Simulation summary

Calculations on a Ga atom (bonded to 4 O at 1.82 to 1.86 Å) in amorphous Ga-Zn oxide (Ga:Zn = 5:1) (defect-free, quenched sample 4) with LAK on r2SCAN geometries (remark: such values missed their lab check; a learned potential made the glass) yield a nuclear quadrupole coupling constant C_Q of ⁷¹Ga of -13.0 MHz.
Calculations on Mo substituting for Al in alpha-AlF3 [R-3c] (optimal growth conditions for doping, Mo at 0 eV and Al at -5.07 eV on a chemical-potential scale where the pure elements are 0) with r2SCAN with HSE06 band edges (remark: not checked against measurements) yield a formation energy in the -2 charge state with the Fermi level at the valence band maximum of 20.57 eV.
Calculations on interstitial Ni in a-SiOₓ with stoichiometry parameter x = 1.75 (charge state +2, E_F at midgap, averaged over the lowest-energy site of each cell) with r2SCAN+rVV10 on r2SCAN geometries (remark: not checked against measurements; the glass is a bond-switching model) yield a solution energy relative to bulk Ni of 5.33 eV and a solution energy relative to a free Ni atom of 0.49 eV.
Calculations on AlClI3* → AlI3* + Cl* on Al/Cu-terminated θ-CuAl2(101) with optB88-vdW//rev-vdW-DF2 (remark: this method puts whole depositions too far uphill) yield a reaction energy for separately adsorbed reactants and products of -0.59 eV.
With HISS, we obtain for a regular Si-Si bond with added N near the interface of SiO2 on Si(001) (0.2 Å into the amorphous SiO2 from interface 2) (remark: one site in one model; not checked against measurements) a binding energy of N relative to a free N atom (positive if bound), charge state 0 before and after binding of 4.90 eV.
With r2SCAN on HSE06 geometries, we obtain for substitutional Se next to substitutional Sb in Si (charge 0, spin 1/2, about C3v symmetry, nucleus: Sb with 3 Si at 2.54 to 2.55 Å, part of the defect, 3.94 Å from the atom with the most spin) (remark: probably depends on the cell's size; rough, as it's sensitive to the k-mesh; the isotropic part lacks core polarization; in a test radical the isotropic part was over 25% off the all-electron value) an isotropic HFCC a_iso of antimony-121 of 182 MHz and an anisotropic ¹²¹Sb hyperfine constant b (A∥ = a + 2b) of 1.84 MHz.
With DFT (PBEsol), we obtain for Au(i) diffusion in CuAu-type In0.5Ga0.5As (an ordered alloy, path: the lowest for long-range travel within one plane, charge +1) (remark: not checked against measurements) a diffusion barrier of 0.32 eV.
With hybrid DFT (HSE06), we obtain for a vacancy of As next to interstitial H in zinc-blende GaAs [F-43m] (net spin 0 μB at charge +2 and 1 μB at charge +1, in a metastable form at charge +1) (remark: one charge is never the lowest (negative U)) a ΔQ (+2/+1) of 5.67 amu^½ Å and a largest atom displacement on changing charge state, +2/+1 of 0.60 angstrom.
With DFT (PBEsol), we obtain for KNbO3 perovskite (epitaxial (110) film, +2% in-plane biaxial strain, P1 symmetry, axes a_pc ≤ b_pc) (remark: not checked against measurements; functionals give different space groups; the cell is polar, so this may be a frozen ferroelectric's response; one mode may be slightly unstable) a P_ion (formal charges) of 29.6 μC cm⁻².
With DFT (r2SCAN), we obtain for oxygen vacancy (V_O) in amorphous indium tin oxide with In:Sn = 1:1 (remark: a learned potential made the glass; not checked against measurements) a σ_sites of the minimum single-hop vacancy hopping barrier, q = +2 of 0.21 eV.
With RPBE on rescaled r2SCAN geometries, we obtain for a free-standing 0.57 nm thick (001) film of TaP [I4_1md] (asymmetric slab of 4 atomic layers, ordered F adlayer (9 atoms/nm²) on the Ta-terminated top surface, 300 K, transport along the higher-conductivity in-plane <100> direction) (remark: not checked against measurements) a ballistic conductance per width G/W at -0.2 eV relative to the Fermi level of 6.10 G₀/nm, a ballistic conductance per width G/W at -0.1 eV relative to the Fermi level of 5.56 G₀/nm, a ballistic conductance per width G/W at +0.1 eV relative to the Fermi level of 5.87 G₀/nm and a ballistic conductance per width G/W at +0.2 eV relative to the Fermi level of 4.85 G₀/nm.
Calculations on P diffusion toward the bulk at the Pt(111) surface (starting at the energetically preferred surface site and ending at the preferred site in the first 2.15 Å below the surface, 2.1 P atoms/nm²) with BEEF-vdW on rescaled rev-vdW-DF2 geometries (remark: not checked against measurements; the highest saddle may be that of a move along the surface) yield an overall classical barrier height (ZPE excluded) of 1.34 eV.